DFT results

Zn2Hg3Te5 (No. 8) by Stillinger-Weber (force field) -> atomic volume 31.4 Å^3/atom
TiSTe (No. 156) by HSE06+D3(BJ) -> calculated band gap 0.00 eV
Ga5In3Se5S3 (No. 156), at a pressure of 0.5 GPa by HSE06+D3 -> calculated lowest direct bandgap 1.701 eV
FeZnRbCsH6 (No. 156) by rSCAN (remark: doubtful) -> hole effective mass (harmonic mean over directions) 8.163 m_e